Calculated properties

Calculations on monoclinic TlGdP<sub>2</sub>Se<sub>6</sub> (P2<sub>1</sub>, monoclinic) with r2SCAN+rVV10 yield a formation enthalpy of -0.76 eV/atom.
Calculations on Nb5Rh (Cmmm) with r2SCAN meta-GGA yield an EFG tensor eigenvalue V<sub>zz</sub> for Rh of 9.13 ×10²¹ V/m² and an asymmetry parameter of the electric field gradient at Rh of 0.46.
With r2SCAN+rVV10, we obtain for hexagonal La<sub>3</sub>MgBi<sub>5</sub> (P6<sub>3</sub>/mcm, hexagonal) a formation enthalpy of -0.90 eV/atom.
Calculations on tetragonal CaPt<sub>4</sub>In<sub>6</sub> (I-42m, tetragonal) with r2SCAN meta-GGA (remark: metallic, and in good metals electrons carry most of the heat) yield a K/G of 2.33, a longitudinal acoustic velocity of 4.00 km/s, a sound velocity v<sub>T</sub> (shear mode) of 2.09 km/s, an average speed of sound of 2.34 km/s, a Debye temperature (Θ<sub>D</sub>) of 248 K and a lower limit of lattice thermal conductivity of 0.58 W/mK.